Within EAM (force field), δ-Al₃Ni₂ (uniaxial ε_[0001] = +1.6%, ε⊥ = 0) is found to have an E_strained − E_unstrained of 1.501 meV/atom and an applied uniaxial stress (σ > 0 for tension) of 1.871 GPa.